Simulation summary

When barium tin nitride (Ba3SnN) [#123] is calculated with DFT-r2SCAN (remark: the magnetic order is undecided), the net magnetization is 0.16 μB per atom. We ran DFT-r2SCAN on lithium vanadium arsenide (LiVAs) [#62] and found that its largest atom-resolved magnetic moment is 2.18 Bohr magnetons, its saturation magnetic polarisation Js is 0.00 T, its abs(P(EF)) is 0.0 % and its lowest energy among non-FM spin configurations, referenced to FM is -83.3 meV per magnetic atom. When SrPdGa intermetallic [#62] is calculated with DFT-r2SCAN, the net magnetization is 0.00 μB per atom. When Cs2GeBr4 [#63] is calculated with r2SCAN+rVV10, the formation energy is -1.46 eV atom⁻¹.